Simulation summary

[a learned potential, quasi-harmonic to first order, on a structure that the potential relaxed and DFT didn't] Ag2ZnIn [Pmmn]: mean linear thermal expansion at 300 K by a learned potential = 22.8 10⁻⁶/K, mean Grüneisen parameter at 300 K by a learned potential = 2.59, thermal pressure coefficient at 300 K by a learned potential = 6.01 MPa/K, thermal expansion along a at 300 K by a learned potential = 26.5 10⁻⁶/K, thermal expansion along b at 300 K by a learned potential = 19.2 10⁻⁶/K, thermal expansion along c at 300 K by a learned potential = 22.8 10⁻⁶/K